r2SCAN ΔSCF on r2SCAN+rVV10 geometries predicts that an O atom (in C12H14O3Y; bonded to 2 O) of the adsorbed product of the step O-Y(MeCp)2* + O3 → O-Y(MeCp)(MeCpO3)* (earlier: Y(MeCp)3 binds at O-H and loses MeCp as MeCpH) on α-cristobalite SiO2(101) with 4.9 single silanols per nm² (coverage 0.61 per nm²) (remark: its lab check passed, but had no case like this; the product may have lower forms) has an O 1s core-level shift excluding final-state screening, relative to the same line of the substrate of 2.66 eV.